Within PBE+U, Sm2CoO4 [Cmce, No. 64] is found to have a formation energy from the elements of -3.04 eV/atom.
Within RPBE, LaLuO3 [P3m1, No. 156] (remark: doubtful: it includes the strain energy of another functional's geometry) is found to have a formation energy from the elements of -3.18 eV/atom.
OsFe2Pt [P4/mmm, No. 123] was studied in AM05 (remark: doubtful: it includes the strain energy of another functional's geometry), where its formation energy from the elements equals 0.05 eV/atom.
Within GGA-PBE, VMoSi4 [P2, No. 3] is found to have a formation energy from the elements of -0.48 eV/atom.
Pt7GeSi [P3m1, No. 156] was studied in GGA-PBE, where its formation energy from the elements equals -0.24 eV/atom.
AgBeSb [P6_3mc, No. 186] was studied in GGA-PBEsol, where its formation energy from the elements equals 0.17 eV/atom.
BaCaZr2O6 [P4/mmm, No. 123] was studied in GGA-PBE, where its formation energy from the elements equals -3.22 eV/atom.
Within GGA-PBE, Hf3TiN4 [Pm-3m, No. 221] is found to have a formation energy from the elements of -1.71 eV/atom.
W2MoO9 [Cmmm, No. 65] was studied in GGA-PBEsol (remark: doubtful: it includes the strain energy of another functional's geometry), where its formation energy from the elements equals -2.06 eV/atom.
Within GGA-PBE, CaIn2SbP [P6_3mc, No. 186] is found to have a formation energy from the elements of -0.49 eV/atom.
LiSbSe2 [Cm] was studied in GGA-PBEsol, where its formation energy from the elements equals -0.63 eV/atom.
Within PET-OMAD-S (machine-learned potential), SiGe7 [P3m1] is found to have a formation energy from the elements of 0.01 eV/atom.
4H-ZnS (initial space group P63mc, form 1) was studied in GGA-PBE, where its formation energy from the elements equals -0.80 eV/atom. Experiment gives ZnS (sphalerite, F-43m) a formation enthalpy of -202.9 kJ/mol (298 K).
Nd2Mn6Rh6P7 [P-1, No. 2] was studied in GGA-PBE, where its formation energy from the elements equals -0.76 eV/atom.
Al2HfCN2 [I4/mmm, No. 139] was studied in SevenNet-l3i5 (machine-learned potential), where its formation energy from the elements equals -0.93 eV/atom.
Within r²SCAN, Ta2CuAl5 [P4/mmm] (remark: doubtful: it includes the strain energy of another functional's geometry) is found to have a formation energy from the elements of -0.23 eV/atom.